Q: What does SCAN give for the neutral tantalum vacancy in NTaV in P4/nmm (24-atom cell, μi = μi(pure element)) (remark: doubtful: it includes the strain energy of another functional's geometry)?
A: The formation energy E_f is 2.9 eV.